Simulation summary

1. acetone adsorbed on bare Ge(100), with buckled dimers (p(2×2)), coverage 0.78 per nm², intact: r²SCAN+rVV10 shortest bond from adsorbate C to surface Ge 2.09 Å, shortest bond from adsorbate O to surface Ge 1.85 Å, largest C-O bond length change upon adsorption 0.212 Å